Formula & Space group & Functional & Volume per atom [Å³ per atom] \\
\hline
PbCl2-type barium chlorobromide & Pnma & r2SCAN+rVV10 & 30.8 \\